Simulation summary

With r2SCAN, we obtain for Ti3Ni5 (space group P4/mmm) (remark: metallic, and in good metals electrons carry most of the heat) a bulk modulus divided by modulus of rigidity of 3.26, a longitudinal acoustic velocity of 6.01 km s⁻¹, a shear sound velocity of 2.81 km s⁻¹, a mean acoustic wave velocity of 3.16 km s⁻¹, a Debye temperature of 406 K and a minimum lattice thermal conductivity κ$_{min}$ of 1.2 W m-1 K-1.
With r2SCAN, we obtain for V2NiPd6 (space group Fmmm) an E$_{form}$ of -0.24 eV per atom.